Compound; Case; Functional; Result
Cr–Rb pair (neutral atoms, isolated); lowest-energy state found, μ > 0 for Rb(δ+) polarity; scalar-relativistic r2SCAN; "dipole moment at a separation of 2 Å 5.45 D; dipole moment at a separation of 2.2 Å 5.17 D; dipole moment at a separation of 2.4 Å 5.04 D; dipole moment at a separation of 2.6 Å 5.05 D; dipole moment at a separation of 2.8 Å 5.03 D"
Li–In pair (neutral atoms, isolated); lowest-energy state found, μ > 0 for In(δ+) polarity; scalar-relativistic r2SCAN; dipole moment at a separation of 2.4 Å -3.81 D
gaseous AlMe2(NH2); name: amidodimethylaluminium; ωB97M-V without VV10//ωB97X-D3(BJ); total dipole moment 0.51 D
gaseous ZnCl(OAc); -; PBE0-D3(BJ); "permanent dipole moment 3.55 D; HOMO energy, E_HOMO -8.49 eV; calculated ΔE_HOMO-LUMO 7.39 eV; zero-point energy (ZPE) 137.8 kJ/mol; absolute entropy at 298 K (standard state) 369 J/(mol K); harmonic wavenumber of the strongest infrared band 1578 1/cm"
Si–Re pair (neutral atoms, isolated); lowest-energy state found, μ > 0 for Re(δ+) polarity; scalar-relativistic r2SCAN; "dipole moment at a separation of 0.6 Å 1.61 D; dipole moment at a separation of 0.7 Å 0.85 D; dipole moment at a separation of 0.8 Å 0.53 D; dipole moment at a separation of 0.9 Å 0.84 D; dipole moment at a separation of 1 Å 1.25 D; dipole moment at a separation of 1.1 Å 1.52 D"
gaseous Al(acac)I2; acac: acetylacetonate; ωB97X-D3(BJ); permanent dipole moment 7.44 D
gaseous Mo(CO)5(thf); thf: tetrahydrofuran; PBE0-D3(BJ); "permanent dipole moment 7.26 D; HOMO energy, E_HOMO -6.13 eV; calculated ΔE_HOMO-LUMO 4.28 eV; zero-point energy (ZPE) 421.4 kJ/mol; absolute entropy at 298 K (standard state) 577 J/(mol K); harmonic wavenumber of the strongest infrared band 2053 1/cm"
gaseous CuCl(OH2); name: aquachlorocopper; ωB97M-V without VV10//ωB97X-D3(BJ); total dipole moment 8.48 D